Computed values

Formula & Space group & Case & Theory & Remark & Result \\
\hline
hafnium carbide (HfC) & No. 225 & stretched along [111], otherwise unconstrained & r2SCAN & past the first instability in r2SCAN & ε_trans (⊥ load, ⊥ [1-10]) at ε_axial = +17.5% -2.3 %; ε_trans (⊥ load, ⊥ [1-10]) at ε_axial = +20% -2.6 %; ε_trans (⊥ load, ⊥ [1-10]) at ε_axial = +22.5% -2.9 %; ε_trans (⊥ load, ⊥ [1-10]) at ε_axial = +25% -3.2 %; ε_trans (⊥ load, ⊥ [1-10]) at ε_axial = +27.5% -3.4 %; ε_trans (⊥ load, ⊥ [1-10]) at ε_axial = +30% -3.7 % \\
TiSi2 & P6222 & C40 structure, in tension along [2-1-10], other stresses relaxed & r2SCAN & - & [0001] lateral strain at a longitudinal tensile strain of 15% -1.8 %; [0001] lateral strain at a longitudinal tensile strain of 17.5% -2.3 % \\
copper dialuminide (CuAl2) & No. 140 & C16 crystal, stretched in the [110] direction, cell otherwise free to relax & r2SCAN & the structure may change to another form before the highest stress; past the first instability in r2SCAN & ε_trans (⊥ load, ⊥ [001]) at ε_axial = +27.5% -11.1 % \\
beryllium selenide (BeSe) & No. 216 & stretched along [100], otherwise unconstrained & r2SCAN & past the first instability in r2SCAN & [010] lateral strain at a longitudinal tensile strain of 45% -3.3 %; [010] lateral strain at a longitudinal tensile strain of 47.5% -3.2 %; [010] lateral strain at a longitudinal tensile strain of 50% -3.0 %; [010] lateral strain at a longitudinal tensile strain of 52.5% -2.9 %; [010] lateral strain at a longitudinal tensile strain of 55% -2.9 %; [010] lateral strain at a longitudinal tensile strain of 57.5% -2.9 % \\
zinc telluride (ZnTe) & No. 216 & stretched along [100], otherwise unconstrained & r2SCAN & past the first instability in r2SCAN & ε_trans (⊥ load, ⊥ [010]) at ε_axial = +30% -6.2 %; ε_trans (⊥ load, ⊥ [010]) at ε_axial = +32.5% -6.4 %; ε_trans (⊥ load, ⊥ [010]) at ε_axial = +35% -6.6 %; ε_trans (⊥ load, ⊥ [010]) at ε_axial = +37.5% -6.8 %; ε_trans (⊥ load, ⊥ [010]) at ε_axial = +40% -7.0 %; ε_trans (⊥ load, ⊥ [010]) at ε_axial = +42.5% -7.6 % \\
hafnium disilicide (HfSi2) & No. 63 & C49 (axes c < a < b), relaxed uniaxial tension in the [010] direction & r2SCAN & - & [100] lateral strain at a longitudinal tensile strain of 15% -2.7 %; [100] lateral strain at a longitudinal tensile strain of 17.5% -3.1 %; [100] lateral strain at a longitudinal tensile strain of 20% -3.4 %; [100] lateral strain at a longitudinal tensile strain of 22.5% -4.0 %; [100] lateral strain at a longitudinal tensile strain of 25% -4.6 %; [100] lateral strain at a longitudinal tensile strain of 27.5% -5.5 % \\
aluminum arsenide (AlAs) & No. 216 & stretched along [211], otherwise unconstrained & r2SCAN & - & [01-1] lateral strain at a longitudinal tensile strain of 15% -2.8 %; [01-1] lateral strain at a longitudinal tensile strain of 17.5% -2.9 %; [01-1] lateral strain at a longitudinal tensile strain of 20% -3.0 %; [01-1] lateral strain at a longitudinal tensile strain of 22.5% -2.9 % \\
Ru & Fm-3m & in compression along [100], other stresses relaxed & r2SCAN & run without spin, though a magnetic state lies lower at the highest stress; past the first instability in r2SCAN & [010] lateral strain at a longitudinal compressive strain of 10% 3.9 %; [010] lateral strain at a longitudinal compressive strain of 12% 4.9 %; [010] lateral strain at a longitudinal compressive strain of 14% 6.2 %; [010] lateral strain at a longitudinal compressive strain of 14.5% 6.6 %; [010] lateral strain at a longitudinal compressive strain of 15% 7.0 %; [010] lateral strain at a longitudinal compressive strain of 15.5% 7.4 % \\
tin disulfide (SnS2) & No. 164 & 1T, uniaxial stress, tensile along [2-1-10], other stress components fully relaxed & r2SCAN+rVV10 & - & ε_trans (⊥ load, ⊥ [01-10]) at ε_axial = +1% -0.3 %; ε_trans (⊥ load, ⊥ [01-10]) at ε_axial = +2.5% -0.8 %; ε_trans (⊥ load, ⊥ [01-10]) at ε_axial = +5% -1.8 %; ε_trans (⊥ load, ⊥ [01-10]) at ε_axial = +7.5% -2.7 %; ε_trans (⊥ load, ⊥ [01-10]) at ε_axial = +10% -3.7 %; ε_trans (⊥ load, ⊥ [01-10]) at ε_axial = +12.5% -4.4 % \\
tantalum trialuminide (TaAl3) & No. 139 & D022, uniaxial [001] tension under a fixed hydrostatic pressure of 8 GPa, all other stress components relaxed, stress and strain taken as increments from the hydrostatic state & r2SCAN & - & [100] lateral strain at a longitudinal tensile strain of 1% -0.2 %; [100] lateral strain at a longitudinal tensile strain of 2.5% -0.4 %; [100] lateral strain at a longitudinal tensile strain of 5% -0.7 %; [100] lateral strain at a longitudinal tensile strain of 7.5% -1.0 %; [100] lateral strain at a longitudinal tensile strain of 10% -1.3 %; [100] lateral strain at a longitudinal tensile strain of 12.5% -1.5 % \\
tungsten (W) & No. 229 & ordered alloy formed by replacing 1 out of every 16 W atoms with Cr, charge-neutral W15Cr cell with Pm-3m symmetry, uniaxial tensile loading along [100], all other stress components relaxed to zero & r2SCAN & run without spin, though a magnetic state lies lower at the highest stress & [010] lateral strain at a longitudinal tensile strain of 1% -0.3 %; [010] lateral strain at a longitudinal tensile strain of 2.5% -0.7 %; [010] lateral strain at a longitudinal tensile strain of 5% -1.3 %; [010] lateral strain at a longitudinal tensile strain of 7.5% -2.0 %; [010] lateral strain at a longitudinal tensile strain of 10% -2.7 %; [010] lateral strain at a longitudinal tensile strain of 12.5% -3.5 % \\
quicklime (CaO) & No. 225 & stretched along [111], otherwise unconstrained & r2SCAN & - & [1-10] lateral strain at a longitudinal tensile strain of 1% -0.2 %; [1-10] lateral strain at a longitudinal tensile strain of 2.5% -0.5 %; [1-10] lateral strain at a longitudinal tensile strain of 5% -0.9 %; [1-10] lateral strain at a longitudinal tensile strain of 7.5% -1.3 %; [1-10] lateral strain at a longitudinal tensile strain of 10% -1.5 %; [1-10] lateral strain at a longitudinal tensile strain of 12.5% -1.7 % \\